Computed values

Si2CGe [P3m1], +2.4% biaxial strain in the (0001) plane; HSE06; computed VBM–CBM gap 0.00 eV